DFT results

Crystal & Space group & System & Functional & Remark & Result \\
\hline
C12H10P2Te2 & P1 & at 4 GPa & HSE06+D3(BJ) & - & calculated Eg (direct) 1.187 eV \\
W2S3Se & Cm, #8 & - & HSE06@PBE & - & calculated Eg (direct) 2.046 eV \\
Ba2Mo2PO5 & P4/mmm & - & HSE12s & - & DOS within ~0.2 eV of EF 0.203 states/eV per atom \\
SrSc2TiO6 (strontium scandium titanium oxide) & P4/mmm, #123 & - & DFT (r2SCAN) & - & mh* (harmonic average over directions) 0.777 m0 \\
intermetallic Fe2MnNi & Fm-3m, #225 & - & hybrid DFT (HSE06) & - & V/N 13.1 Å3/atom \\
intermetallic Zr5Ta & P-62m, #189 & - & PET-OMAD-S (machine-learned potential) & - & formation energy from the elements 0.08 eV per atom \\
rock-salt yttrium monoselenide & - & - & rSCAN & - & DOS within ~0.2 eV of EF 0.491 states/eV per atom; mean magnitude of the group velocity on the Fermi surface 8.572 10⁵ m/s \\
intermetallic NbCu2Al & P4/mmm, #123 & - & rSCAN & - & V/N 13.8 Å3/atom \\
calcium strontium orthosilicate & Cmcm, #63 & - & mBJ & doubtful & mh* (harmonic average over directions) 1.397 m0 \\
Ag2ZnBr2I2 & P1, #1 & - & hybrid DFT (HSE06) & - & calculated electronic band gap 3.20 eV \\
NaLiRaSnSe4 & I-4, #82 & ε_biax = -1.6% in the (001) plane & DFT (r2SCAN) & - & V/N 29.0 Å3/atom \\
Ti2Nb3Ru5 & P4/mmm & at 10 GPa & DFT (r2SCAN) & - & V/N 14.6 Å3/atom \\
AuGaOS & P2_1/c, #14 & - & HLE16 & - & mh* (harmonic average over directions) 4.539 m0; median photon energy hν for optical transitions 6.703 eV \\
PdPtSi & P4/nmm & - & hybrid DFT (HSE06) & doubtful: it includes the strain energy of another functional's geometry & formation energy from the elements -0.82 eV per atom \\
Os2Au5Si & Pbam & on the lattice of Fe2Au5Si & DFT (PBEsol) & - & calculated electronic band gap 0.00 eV \\
BeMg2SSe2 & Imm2 & - & PBEsol+D3(BJ) & - & calculated electronic band gap 2.57 eV \\